* tetragonal SrTiO3 (I4/mcm), vacancy of Sr, charge -1, spin 1/2, about C1 symmetry, nucleus: Sr with 12 O at 2.62 to 2.87 Å, 2.72 Å from the atom with the most spin: DD-PBE0 on HSE06 geometries (remark: this charge is never the stable one; some of the distortion may be the host's own) quadrupole coupling eQVzz/h of ⁸⁷Sr 5.60 MHz, net spin on the atom (in its Voronoi cell) -0.004 electrons